{"formula": "K2RuBr6", "sg": "C2/m", "xc": "PBEsol", "net spin moment [μB per atom]": 0.22}
{"formula": "Zr-Ga-Al compound ZrGaAl2", "sg": "P4/mmm", "case": "neutral zirconium self-interstitial (Zr_i), 32-atom cell, chemical potentials of the pure elements", "xc": "TM", "remark": "doubtful: it includes the strain energy of another functional's geometry", "formation energy [eV]": 2.05}
{"formula": "Ti3Cu2O (titanium copper oxide)", "sg": "P4132", "case": "(001) surface plane, film 5.0 angstroms in thickness", "xc": "PBEsol", "DOS within ~0.2 eV of EF [states/eV per atom]": 1.004}
{"formula": "CsO", "sg": "Cmce", "case": "(110) surface, 13.3 Å film", "xc": "PBEsol", "ionization energy [eV]": 2.01}
{"formula": "BiAlO3 (bismuth aluminum oxide)", "sg": "P4mm", "case": "titanium substituting for aluminum (Ti_Al), 1 in every 8 substituted", "xc": "PBEsol", "remark": "doubtful", "total magnetic moment per cell [Bohr magnetons]": 0.407, "maximum spin magnetic moment on a single atom [Bohr magnetons]": 0.211}
{"formula": "Au-Cu-Sn compound AuCuSn2", "sg": "P1", "case": "neutral tin self-interstitial (Sn_i), 24-atom cell, chemical potentials of the pure elements", "xc": "SG4", "remark": "doubtful: it includes the strain energy of another functional's geometry", "formation energy [eV]": 0.69}
{"formula": "ordered Cd0.5Hg0.5Te", "sg": "I-42d", "case": "(110) surface plane, film 9.2 angstroms in thickness", "xc": "HSE06", "electron affinity χ [eV]": 3.89}
{"formula": "ordered In2S1.5Se1.5", "sg": "Pm", "case": "2D sheet, N = 2 layers", "xc": "r²SCAN+D3(BJ)", "cleavage energy Ecl [J m⁻²]": 0.40}